O_i near the a-SiO<sub>2</sub>/a-InGaZnO<sub>4</sub> interface, 4.7 Å into the amorphous InGaZnO4 from interface 1, bonded to 1 Ga + 1 In + 1 O at charge +2, bonded to 2 Ga + 2 In at charge -2 by TASK (remark: one site in one model; the glass itself may hold the carrier; includes a wider rearrangement of the stack; the defect moves or rebonds away from this site; not converged with the cell's size; the same calculation in HSE06 missed its lab check) → transition level above valence band of amorphous InGaZnO4 (0/-2) 0.95 eV